We ran DSH on C6H22Br4N2Sn [P-1, #2] (with the lattice vectors of C6H22Cl4N2Sn) and found that its calculated lowest direct band-gap energy E_dir is 6.843 eV. When ScAsO3 [R3m, #160] is calculated with PBEsol0+SOC, the calculated lowest direct band-gap energy E_dir is 6.513 eV, the G_VRH is 34.99 GPa, the polycrystalline Young's modulus (Hill) is 93.86 GPa, the C11 is 199.5 GPa, the C12 is 115.4 GPa and the C13 is 59.89 GPa.